Calculated properties

| Crystal | Space group | Case | Functional | Remark | Substitutional energy [eV] |
|---|---|---|---|---|---|
| Ba2Zn3In2 | C2/m | Ga substituting for Zn (4-fold site), 1 in 12 | r²SCAN | - | -0.50 |
| SnGe$_4$Si | P1, #1 | As dopant on a Sn site (AsSn) (next to 2 Ge and 2 Si), 1/4 substitution | HSE | - | 0.46 |
| titanium cobalt germanide Ti$_4$Co$_7$Ge$_6$ | Im-3m, #229 | As dopant on a Ge site (AsGe), 1/12 substitution | HSE | doubtful: it includes the strain energy of another functional's geometry | -0.04 |
| LaScB$_2$O$_6$ | R-3, #148 | Ba dopant on a La site (BaLa), 1/4 substitution | HSE | doubtful: it includes the strain energy of another functional's geometry | 5.10 |
| A15 Nb$_3$In | - | Re dopant on a Nb site (ReNb), 1/24 substitution | HSE | doubtful: it includes the strain energy of another functional's geometry | 0.01 |
| barium gold aluminum silicide Ba$_2$Au$_2$Al$_6$Si$_3$ | I4mm, #107 | Hg dopant on an Al site (HgAl) (next to 1 Al and 4 Au), 1/12 substitution | r²SCAN | - | 0.90 |
| Ca-Mg-Ga compound Ca$_3$Mg$_2$Ga | C2/m, #12 | Al dopant on a Ga site (AlGa), 1/6 substitution | PET-OMAD-S (machine-learned potential) | - | 0.52 |
| Al$_3$PAs$_2$ | P6$_3$mc, #186 | Ge dopant on an As site (GeAs) (site 1 of 2), 1/16 substitution | GGA-PBEsol | - | 1.73 |
| 4Hb-TaSe2 | P63/mmc | Te substituting for Se (site 1 of 2), 1 in 24 | HSE06+D3(BJ) | - | 0.77 |
| cubic double perovskite Ba$_2$YMoO$_6$ | - | Co dopant on an Y site (CoY), 1/4 substitution | HSE | doubtful: the cells may be in different spin or electronic states, so their differences needn't come from the stated change | 3.89 |
| Mg-Y-Cu compound MgYCu$_4$ | F-43m, #216 | Au dopant on a Cu site (AuCu), 1/16 substitution | rev-vdW-DF2 | doubtful: it includes the strain energy of another functional's geometry | -0.68 |
| La-Rh-Zn-Ga compound La$_2$Rh$_4$ZnGa$_3$ | P-4m2, #115 | Li dopant on a Zn site (LiZn), 1/4 substitution | HSE | doubtful: it includes the strain energy of another functional's geometry | 0.38 |
| kesterite-type Cu$_2$ZnSnS$_4$ | - | O dopant on a S site (OS), 1/16 substitution | HSE | doubtful: it includes the strain energy of another functional's geometry | -0.51 |
| Ti$_3$C$_2$Si | P6$_3$/mmc, #194 | Al dopant on a Ti site (AlTi) (6-fold site), 1/24 substitution | r²SCAN | - | 2.92 |
| ordered Mg$_{0.25}$Cd$_{0.75}$S | P3m1, #156 | In dopant on a Mg site (InMg), 1/4 substitution | r²SCAN | doubtful | 2.85 |
| Sc-Hf-Ir compound Sc$_2$Hf$_2$Ir$_3$ | R-3m, #166 | Ag dopant on an Ir site (AgIr) (11-fold site), 1/21 substitution | optB88-vdW | doubtful: it includes the strain energy of another functional's geometry | 2.69 |
| cubic BaZrO$_3$ | Pm-3m, #221 | Mg dopant on a Ba site (MgBa), 1/8 substitution | DFT-LDA | doubtful: it includes the strain energy of another functional's geometry | 2.51 |
| ZnInPS | R3m | Ga substituting for Zn, 1 in 7 | GGA-PBEsol | - | 1.07 |
| ordered CaIn$_{2.5}$Ga$_{0.5}$ | I4/mmm, #139 | Sn dopant on an In site (SnIn) (next to 4 Ca, 2 Ga and 6 In), 1/20 substitution | r²SCAN | - | 0.03 |
| titanium tantalum carbide TiTaC$_2$ | P4mm, #99 | Pb dopant on a Ta site (PbTa) (site 1 of 3), 1/12 substitution | GGA-PBEsol | - | 8.77 |
| Ag3SO4F | P-43m | Na substituting for Ag, 1 in 12 | r²SCAN+D4 | - | -3.46 |
| LaScCu₄ | Cmmm | cobalt dopant on a copper site (CoCu), site fraction 1/16 | SevenNet-0 (machine-learned potential) | - | 0.11 |
| Sc6P2As3Sb | P-1 | Te substituting for As (site 1 of 2), 1 in 9 | DFT-LDA | doubtful: it includes the strain energy of another functional's geometry | 0.40 |
| 6R-TaS2 | R3m | Ge substituting for S (site 3 of 4), 1 in 16 | PET-OMAD-S (machine-learned potential) | doubtful: it includes the strain energy of another functional's geometry | 3.07 |